Relaxed structures from a DFT study of the reaction NiCp(NO)* → Ni(Cp)* + NO* on Al/Ni-terminated NiAl(110) precovered with 10.7 H per nm²

They can include metastable forms and reference structures, such as a clean host or a free molecule. Learned potentials proposed many of the starting structures, and made any amorphous part.

A slab (Al32H10Ni32), relaxed in rev-vdW-DF2 with the first 32 atoms held:
74
Lattice="9.9787 0 0 -3.3262 9.408 0 0 0 22.5" pbc="T T F"
Ni 0 0 6
Al 2.495 0 6
Ni 4.989 0 6
Al 7.484 0 6
Al -0.832 2.352 6
Ni 1.663 2.352 6
Al 4.158 2.352 6
Ni 6.652 2.352 6
Ni -1.663 4.704 6
Al 0.832 4.704 6
Ni 3.326 4.704 6
Al 5.821 4.704 6
Al -2.495 7.056 6
Ni 0 7.056 6
Al 2.495 7.056 6
Ni 4.989 7.056 6
Al 0.832 1.176 8.037
Ni 3.326 1.176 8.037
Al 5.821 1.176 8.037
Ni 8.316 1.176 8.037
Ni 0 3.528 8.037
Al 2.495 3.528 8.037
Ni 4.989 3.528 8.037
Al 7.484 3.528 8.037
Al -0.832 5.88 8.037
Ni 1.663 5.88 8.037
Al 4.158 5.88 8.037
Ni 6.653 5.88 8.037
Ni -1.663 8.232 8.037
Al 0.832 8.232 8.037
Ni 3.326 8.232 8.037
Al 5.821 8.232 8.037
Ni 9.969 0.02 10.019
Al 7.48 0.062 10.039
Al 0.817 4.659 10.043
Ni -0.001 7.026 10.021
Al 2.497 7.082 10.033
Ni 4.994 7.107 10.047
Ni 4.979 0.052 10.089
Ni 1.676 2.323 10.127
Al 9.117 2.342 10.055
Al 4.136 2.376 10.149
Ni 6.616 2.366 10.097
Ni 3.337 4.692 10.074
Al 5.791 4.728 10.084
Ni 8.266 4.699 10.069
Al -2.479 7.072 10.062
Al -0.847 9.359 10.058
Ni 1.672 5.832 11.888
Ni 3.336 8.363 11.981
Ni 3.225 0.955 12.109
Al 0.809 1.155 12.085
Ni -0.043 3.464 12.054
Al 7.458 3.585 12.103
Al -0.76 5.804 12.132
Al 4.066 6.032 12.108
Ni 6.654 5.967 12.075
Al 0.887 8.111 12.095
Al 5.806 8.274 12.051
Al 5.662 1.286 12.185
Al 2.488 3.544 12.201
Ni 8.341 1.16 12.26
Ni 5.061 3.78 12.343
Ni -1.61 8.089 12.254
H 7.005 0.306 13.009
H 8.762 2.646 13.041
H 2.051 0.181 13.053
H 5.54 5.228 13.083
H 7.079 7.312 13.053
H 9.366 0.399 13.229
H 4.28 0.9 13.31
H 5.986 2.894 13.283
H -0.577 7.391 13.251
H 3.835 3.64 13.373
